First-principles data

- ordered Rb0.5K1.5N2F (Cm, no. 8), external pressure of 15 GPa: r2SCAN longest distance from Rb to its first shell of neighbours 2.896 Å, change in volume -25.93 %